[r²SCAN] NiSi [No. 62], freestanding 1.34 nm (010) film, 8-atomic-layer-thick film: relaxed interlayer spacing (layers 1 and 2 from the top) = 1.569 Å, relaxed interlayer spacing (layers 2 and 3 from the top) = 1.671 Å, relaxed interlayer spacing (layers 3 and 4 from the top) = 1.658 Å
[DD-PBE0 on HSE06 geometries] α-quartz O2Si [No. 154], oxygen monovacancy (VO), charge -1, spin 1/2, about C1 symmetry, nucleus: O with 2 Si at 1.61 Å, 3.88 Å from the atom with the most spin (remark: a lower, rearranged state exists): isotropic ¹⁷O hyperfine coupling a = -4.62 MHz, axial ¹⁷O hyperfine coupling b (A∥ = a + 2b) = -0.48 MHz, quadrupole coupling eQVzz/h of ¹⁷O = -5.65 MHz, net spin on the atom (in its Voronoi cell) = 0.014 electrons
[RPBE//rev-vdW-DF2] elementary step CH2CCH2* + * → CH2CCH* + H* on NiSi2(111) with Si termination (remark: not checked against measurements): reaction energy (each species adsorbed separately) = 0.78 eV
[r²SCAN] wurtzite GaN [No. 186], lithium replacing gallium paired with a nitrogen monovacancy (LiGa–VN), M_tot = 0 μ_B at q = +1, M_tot = 1 μ_B at q = 0 (remark: one charge is never the lowest (negative U); such values missed their lab check): emission width at 0 K (electron capture at charge +1) = 0.41 eV
[transition-state theory on optB88-vdW//r2SCAN+rVV10] clean W(110) surface, reaction HfCl4 → HfCl3* + Cl* at a full inhibitor layer of 1,3-diisopropylimidazol-2-ylidene (bound by IiPr → C9H15N2* + ½ H2; 1.3 per nm²), less one molecule per cell,, 1.48 nm² surface unit cell, gas-phase pressure of 10 Pa (remark: not checked against measurements; from a constrained structure, not a true saddle; the product can fall back, so it assumes a further step that takes 1 s; with estimated vibrations): log10 of the net rate per site in s⁻¹, ignoring competing reactions (150 °C) = -6.1, log10 of the net rate per site in s⁻¹, ignoring competing reactions (250 °C) = -4.9, log10 of the net rate per site in s⁻¹, ignoring competing reactions (350 °C) = -4.0
[ωB97M-V//ωB97X-D3(BJ)] the gas-phase dissociative ionization e⁻ + SiMe3(SMe) → SiMe3⁺ + SMe + 2 e⁻ (remark: not checked against measurements): thermochemical threshold energy at 0 K = 9.97 eV
[r2SCAN with HSE06 band edges] N2OSi2 [No. 36], platinum interstitial (Pt_{i}) (remark: a lower state may be missing; spin-orbit coupling matters here, and is left out; less sure for a partly filled d or f shell; a charge may not be stable; an unsure finite-size correction; the carriers may be the host's own; the host's gap may be too narrow): transition level above valence band (-2/-4) = 6.55 eV, transition level below conduction band (-2/-4) = 0.07 eV
[harmonic transition-state theory on rev-vdW-DF2] dissociation of adsorbed C2H2 into adsorbed CHC and H on Pt(111) (remark: this method missed its lab check on barriers): log10 of the forward rate constant in s⁻¹ (200 °C) = 0.9, log10 of the forward rate constant in s⁻¹ (300 °C) = 3.1, log10 of the forward rate constant in s⁻¹ (400 °C) = 4.7, log10 of the backward rate constant in s⁻¹ (300 °C, per site at unit coverages) = 6.9, log10 of the reaction probability per collision from the gas (300 °C) = 0.0
[r2SCAN + T-matrix and Boltzmann transport] ZnInGaO4 [R3m], Si on Ga's site, ordered model, charge +1, no free-carrier scattering, 1e20 defects/cm³, averaged over directions (remark: this method missed its lab check on dopants that give free carriers; the defect's scattering is probably a little low; the real, disordered material conducts heat much less well; probably a little high, from the phonon mesh): reduction of the lattice thermal conductivity at 300 K = 5.3 %, added thermal resistivity at 300 K = 2.3 m K/kW
[optB88-vdW//rev-vdW-DF2] N–O bond scission of NO* to N* + O* over the Si termination of CoSi2(111) (remark: not checked against measurements; the surface itself rearranges): reaction energy (each species adsorbed separately) = -1.45 eV
[r2SCAN + Boltzmann transport with electron-phonon scattering] AgCdSb [No. 216] (remark: this method missed its lab check; without dispersion, so weakly bound layers or chains may lie too far apart): phonon-limited resistivity at 295 K = 42.1 μΩ cm, electron mean free path at 295 K, as ρλ over the phonon-limited resistivity = 4.35 nm
[RPBE] the Zr adatom on Si-terminated C49 ZrSi2(021), top atoms shifted to the lowest form found in the cut's own cell (remark: the same calculation in r2SCAN missed its lab check on pure metals' adatoms; uses lower magnetic states in which it wasn't relaxed): migration barrier (along [100]) = 0.94 eV, activation energy of diffusion, formation plus migration (along [100], stoichiometric crystal at 300 °C) = 2.82 eV
[HISS + transition-state theory with r2SCAN prefactors] an interstitial H2 molecule in amorphous In-Ga oxide (In:Ga = 1:1), mean over sites beside voids (remark: a learned potential made the glass; not checked against measurements): log10 of the lowest-barrier hop's rate per second (charge 0, H2 moves to another place, at 100 °C) = -0.8, log10 of the lowest-barrier hop's rate per second (charge 0, H2 moves to another place, at 250 °C) = 3.0, log10 of the lowest-barrier hop's rate per second (charge 0, H2 moves to another place, at 400 °C) = 5.0
[scalar-relativistic r2SCAN] an isolated pair of neutral Mg and Nb atoms, lowest electronic state found: energy of the next electron configuration found above the lowest (0.9 Å apart) = 0.69 eV, energy of the next electron configuration found above the lowest (1 Å apart) = 0.81 eV, energy of the next electron configuration found above the lowest (1.1 Å apart) = 0.39 eV, energy of the next electron configuration found above the lowest (1.2 Å apart) = 0.37 eV, energy of the next electron configuration found above the lowest (1.3 Å apart) = 0.41 eV, energy of the next electron configuration found above the lowest (1.4 Å apart) = 0.09 eV
[binary-encounter-Bethe (BEB) theory on Hartree-Fock orbitals with an ωB97M-V threshold] gaseous Y(tBu)Cl2, name: (tert-butyl)dichloroyttrium (remark: not checked against measurements; Hartree-Fock's electronic state may differ from DFT's): total electron-impact ionization cross section at 70 eV = 21.0 Å², total electron-impact ionization cross section at 100 eV = 20.3 Å², total electron-impact ionization cross section at 200 eV = 15.9 Å², total electron-impact ionization cross section at 500 eV = 9.18 Å², total electron-impact ionization cross section at 1000 eV = 5.53 Å²
[GGA-PBEsol] polar o-ZrO2 with 6.25% of the cations replaced by Er and 1.56% of the O sites left vacant as compensation, film orientation (111), biaxial strain +2%, alloy model: one Zr30Er2O63 SQS, domain state: single, tensor axes: 1 = long axis, 3 = P direction from the fluorite reference (remark: not checked against measurements): elastic constant C11 = 282 GPa, elastic constant C22 = 349 GPa, elastic constant C33 = 350 GPa, elastic constant C23 = 111 GPa, elastic constant C13 = 83 GPa, elastic constant C12 = 105 GPa
[LAK ΔSCF on r2SCAN geometries] amorphous In-Ga-Zn oxide (In:Ga:Zn = 2:1:1), O atom (neighbours Ga at 1.82 Å (which has 4 O), In at 2.19 Å (6 O), In at 2.34 Å (6 O), In at 2.35 Å (5 O)), defect-free, quenched sample 4 (remark: not checked against measurements; a learned potential made the glass): core-level O 1s binding-energy shift (relative to its element's mean in the defect-free film) = -0.17 eV
[PBEsol on r2SCAN+rVV10 geometries] lanthanum-doped TiO2 anatase with interstitial lithium (2 La in place of Ti and 2 Li_int in 8 formula units), lowest-energy config. found, stress = 0, SG P-1, ideal anatase axes, a ≤ b (remark: not checked against measurements; the anatase cell is partly reconstructed): mean Born effective charge of La along a = 4.30 e, mean Born effective charge of La along b = 4.38 e, mean Born effective charge of La along c = 4.39 e, mean Born effective charge of Ti along a = 6.46 e, mean Born effective charge of Ti along b = 5.74 e, mean Born effective charge of Ti along c = 5.33 e
[r2SCAN+rVV10] clean Co(0001) surface, inhibitor layer of ethanol (bound by EtOH → C2H5O* + ½ H2), cell footprint 1.47 nm² (remark: this method missed its lab check on layers' densities and losses): reaction energy per added molecule (from 0 to 0.7 per nm²) = -1.08 eV, reaction energy per added molecule (from 0.7 to 1.4 per nm²) = -1.17 eV, reaction energy per added molecule (from 1.4 to 2 per nm²) = -0.92 eV, reaction energy per added molecule (from 2 to 2.7 per nm²) = -1.01 eV, reaction energy per added molecule (from 2.7 to 3.4 per nm²) = -0.75 eV, reaction energy per added molecule (from 3.4 to 4.1 per nm²) = -1.24 eV
[PBEsol + SOC + Boltzmann transport] fcc Ir(111)-(1×1)-O surface (one adatom per cell), primitive surface mesh (remark: the same calculation in r2SCAN missed its lab check; the layer's order was imposed; the layer has no moiré or disorder to scatter from): diffuseness 1 - p of electron scattering (share of drift momentum lost, 0 if specular) = 0.494, added resistivity times thickness per surface of a thick film = 3.08 μΩ cm nm
[DD-r2SCAN] cubic O3Y2, oxygen monovacancy (VO), M_tot = 0 μ_B at q = 0, M_tot = 1 μ_B at q = -1 (remark: the host also self-traps holes; such values missed their lab check): vertical emission energy if radiative (hole capture at charge -1) = 5.27 eV
[scalar-relativistic PBE0] isolated neutral He–Ga diatomic system, lowest-energy electronic solution found, vs. two non-interacting atoms (remark: not checked against measurements): interaction energy (0.7 Å apart) = 52.47 eV, interaction energy (0.8 Å apart) = 32.47 eV, interaction energy (0.9 Å apart) = 20.39 eV, interaction energy (1 Å apart) = 13.06 eV, interaction energy (1.1 Å apart) = 8.569 eV, interaction energy (1.2 Å apart) = 5.766 eV
[transition-state theory on HSE06-D3(BJ)//r2SCAN+rVV10 (no better than guessing on published processes)] bare Si(100), with buckled dimers (p(2×2)) versus amorphous Si2N2O with 1.7 NH2, 3.4 OH and 3.4 NH per nm², initial uptake of Ge2H6 with no inhibitor, p_precursor = 10 Pa (remark: r2SCAN+rVV10 missed its lab check on sticking probabilities; first steps on ideal surfaces, not a film's selectivity; one patch of a glass that a learned potential made; the slab has a lower form; this approach missed its lab check on selectivity; uptake on Si2N2O is rough): log10 of the uptake rate on bare Si over that on Si2N2O (400 °C) = 13.5, log10 of the uptake rate on bare Si over that on Si2N2O (500 °C) = 12.1, log10 of the uptake rate on bare Si over that on Si2N2O (600 °C) = 10.3
[r2SCAN+rVV10] wurtzite AlN alloyed with Ca and Sn at 4.17% and 4.17% of the cation sites, respectively, 0 GPa, Al44Ca2Sn2N48 quasirandom supercell, single configuration (remark: this method missed its lab check): optical permittivity perpendicular to c = 4.37, optical permittivity along c = 4.56
[HSE06 ΔSCF on r2SCAN geometries] rutile O2Sn [No. 136], aluminum replacing tin paired with niobium replacing tin (AlSn–NbSn), charge 0, atom: O with 1 Nb at 1.93 Å, 1 Al at 2.09 Å and 1 Sn at 2.11 Å, 1.9 Å from the defect (remark: such values missed their lab check): core-level O 1s binding-energy shift (relative to the perfect crystal) = 0.03 eV
[GGA-PBEsol] bare Si(100), with buckled dimers (p(2×2)), band of the symmetric C-H stretch of CH3 bonded to N (the higher in wavenumber of 2 such; one mode per cell) at the reacting site after the step Hf(NEtMe)4 → Hf(NEtMe)3* + NEtMe*, 1.2 nm² cell (remark: the product may have lower forms): harmonic wavenumber = 2901 cm-1
[PBEsol + non-self-consistent spin-orbit coupling on rescaled r2SCAN geometries] Ru [No. 194], freestanding 1.71 nm (0001) film, 8-atomic-layer-thick film: density of states at the Fermi level = 0.961 states/(eV atom)
[DD-PBE0 on HSE06 geometries] bixbyite In2O3 [No. 206], nitrogen interstitial (N_{i}), charge +1, spin 1, about C1 symmetry, nucleus: In with 5 O at 2.07 to 2.22 Å and 1 N at 2.42 Å, 2.42 Å from the atom with the most spin (remark: the isotropic part lacks core polarization): isotropic ¹¹⁵In hyperfine coupling a = 19.0 MHz, axial ¹¹⁵In hyperfine coupling b (A∥ = a + 2b) = 7.93 MHz
[DD-PBE0 on HSE06 geometries] wurtzite AlN, aluminum on the nitrogen site (AlN), charge +1, spin 3/2, about C3v symmetry, nucleus: Al with 4 N at 1.88 to 2.12 Å and 4 Al at 2.39 to 2.61 Å, 2.39 Å from the atom with the most spin: quadrupole coupling eQVzz/h of ²⁷Al = 9.13 MHz, net spin on the atom (in its Voronoi cell) = 0.134 electrons
[r²SCAN] added Ti atom in a-W2C, atom relaxed after insertion at the largest voids, unweighted mean over sites (remark: this method missed its lab check; a learned potential made the glass; the glass settled further at some sites; other atoms move most in some hops; some hops end in hardly any well; single hops understate the barrier to diffusion): barrier of the easiest single hop = 3.21 eV, solution energy at the easiest hop's saddle (against bulk Ti) = 2.31 eV
[B3LYP-D4/C-PCM] the first intermediate in the aqueous cleavage of the Si-O bond of Si(OH)3-OAl(OH)3⁻ (a cluster model of a silicate of Al) by water (helped by H3PO4), 3 further explicit waters, etchant at 1 mol/L, associative path; at this point: adduct: Si-O distance (bond to the leaving group) = 1.712 Å
[PBEsol ΔSCF on r2SCAN+rVV10 geometries] RuAl(110) (clean surface), C atom (bonded to 2 H and 2 C) of intact adsorbed (2,4-dimethylpentadienyl)(ethylcyclopentadienyl)ruthenium, coverage 1.00 × 10¹⁴ cm⁻² (remark: not checked against measurements; partly dissociated, with a bond stretched by over 18%): core-level C 1s binding-energy shift (relative to C bonded to 2 H and 2 C in gaseous Ru(EtCp)(dmpd), after adding the adsorbate-free surface's work function) = -0.87 eV